Q: What does DFT (r2SCAN) give for LiBa2AgPo4 [P-4m2]?
A: The optical transmission window width above the lowest-energy plasmon is 0.07 eV, the bandwidth of hyperbolic dispersion is 1.40 eV, the C* is 16, the lightness index L* is 51, the a* value is -1 and the b* value is -16.

Task: estimate the r²SCAN+rVV10, for the best-conducting or the mean polarisation result for Na₂SnBi intermetallic [P4/mmm, no. 123].
Answer: lowest plasmon excitation energy (polarization-averaged or polarized along the best-conducting direction) 3.59 eV

Task: estimate the DFT-PBEsol result for Li2MgPb3 [P4/mmm].
Answer: formation energy -0.2 eV per atom

Q: What does self-consistent phonons (a learned potential corrected by PBEsol, on DFT's structure as the potential relaxed it when warm) give for Pd2AgH2 [I4/mmm] (temperature: 300)?
A: The lowest static phonon frequency in the superlattice at 300 K (SCPH, PBEsol-corrected potential) is 24 cm-1, the static SCPH frequency of the lowest cell-doubling mode at 300 K with a PBEsol-corrected potential is 47 cm-1, the static SCPH frequency of the lowest Γ-point optical mode at 300 K with a PBEsol-corrected potential is 87 cm-1, the anharmonicity score σ^A at T = 300 K from SCPH using an ML potential corrected to PBEsol is 0.59, the atomic volume at 300 K from SCPH with a PBEsol-corrected machine-learning potential is 10.33 Å^3/atom and the vibrational free energy at 300 K (SCPH, PBEsol-corrected ML potential) is 15.0 meV atom⁻¹.